## YGaSi₂ (space group #123)
PBEsol results
volume per atom: 17.7 Å^3/atom

## MoPdPt (space group #65), 1 + 1 superlattice
AM05 results
density of electronic states g(E) within roughly 0.4 eV on either side of the Fermi level: 0.769 states/eV per atom

## LaCN₂Br (space group #11)
r2SCAN results
conduction-band effective mass: 1.97 m_0

## MnNiS2 (space group P-4m2)
optPBE-vdW results
enthalpy of formation: -0.58 eV atom⁻¹

## SmBiO2Br2 (space group P4mm), 1 + 1 superlattice
rev-vdW-DF2 results
remark: doubtful: the average over energy may be far from the value at the Fermi level itself, and can even change the other way
density of electronic states g(E) within roughly 0.4 eV on either side of the Fermi level: 1.080 states/eV per atom

## Ta4VW (space group Pmmm), 2 + 2 superlattice
r2SCAN+D3(BJ)-ATM results
volume per atom: 16.8 Å^3/atom

## MgYCuAsP (space group #156), 2 + 2 superlattice
PET-OMAD-S (machine-learned potential) results
elastic stiffness constant C44: 37.23 GPa
ν_VRH: 0.271
polycrystalline longitudinal elastic wave velocity vl: 5.197 km/s
transverse acoustic velocity vT in polycrystalline form: 2.914 km/s
θD from the mean sound velocity: 360.7 K

## SrCuO₂ (space group #63)
PBEsol results
density of electronic states g(E) within roughly 0.4 eV on either side of the Fermi level: 0.178 states/eV per atom

## HfTiZnN (space group P2/m), 1 + 1 superlattice
r2SCAN results
mean separation ⟨d⟩ between titanium and its 3 closest neighbors: 2.134 Å
mean separation ⟨d⟩ between hafnium and its 3 closest neighbors: 2.182 Å

## HfNi2Si2 (space group I4/mmm)
MACE-MPA-0 (machine-learned potential) results
enthalpy of formation: -0.77 eV atom⁻¹

## CrFe₂Ru (space group #119)
PBEsol results
remark: doubtful
density of electronic states g(E) within roughly 0.4 eV on either side of the Fermi level: 1.094 states/eV per atom
spin polarisation of the electronic states near the Fermi level: 9.96 %
largest single-site spin moment (m_max): 1.624 Bohr magnetons

## Pb₂Bi₂S₅, free-standing 2D crystal, two layers, parallel, S over Bi
TASK results
IP: 6.35 eV

## Ir2GaSn (space group P-6m2)
vdW-DF-cx results
density of electronic states g(E) within roughly 0.4 eV on either side of the Fermi level: 0.477 states/eV per atom

## Co₂Ni₃Pt₃Al₄ (space group #7), 2 + 2 superlattice
PET-OMat-S (machine-learned potential) results
shear modulus (VRH average): 68.65 GPa
Hill Young's modulus EH: 181.3 GPa
ν_VRH: 0.321
polycrystalline longitudinal elastic wave velocity vl: 4.995 km/s
transverse acoustic velocity vT in polycrystalline form: 2.566 km/s
θD from the mean sound velocity: 362.9 K

## ordered Mo₀.₅W₀.₅Pt₂Pd₂ (space group #11), 2 + 2 superlattice
EAM (force field) results
volume per atom: 15.4 Å^3/atom

## Ca₂AgN (space group #63)
PBEsol results
enthalpy of formation: -0.67 eV atom⁻¹

## Ta₂Ti₂WRu₃ (space group #99), 2 + 2 superlattice
PET-MAD-S 1.6 (machine-learned potential) results
enthalpy of formation: -0.50 eV atom⁻¹

## Ag₂AsPSe₂ (space group #31), 2 + 2 superlattice
PET-MAD-S 1.6 (machine-learned potential) results
volume per atom: 24.3 Å^3/atom

## Co₂NiCuAl₂In₂ (space group #6), 2 + 2 superlattice
SevenNet-0 (machine-learned potential) results
volume per atom: 14.1 Å^3/atom

## Ba₂PtCuBi₂ (space group #187)
PET-MAD-S 1.6 (machine-learned potential) results
enthalpy of formation: -0.80 eV atom⁻¹

## zinc-blende BAs
LDA results
reciprocal of the direction-averaged inverse hole effective mass: 0.233 m_0
50th-percentile optical transition energy: 5.612 eV

## HfRh₂AsP (space group #156), 3 + 3 superlattice
MVS results
density of electronic states g(E) within roughly 0.4 eV on either side of the Fermi level: 0.482 states/eV per atom

## LiCuGeSe₃ (space group #1), 1 + 1 superlattice
r2SCAN results
reciprocal of the direction-averaged inverse hole effective mass: 0.260 m_0

## TaTiSi₂ (space group #11), 4 + 4 superlattice
MACE-MPA-0 (machine-learned potential) results
shear modulus (VRH average): 95.43 GPa
Hill Young's modulus EH: 241.2 GPa
ν_VRH: 0.264
polycrystalline longitudinal elastic wave velocity vl: 6.129 km/s
transverse acoustic velocity vT in polycrystalline form: 3.471 km/s
θD from the mean sound velocity: 466.6 K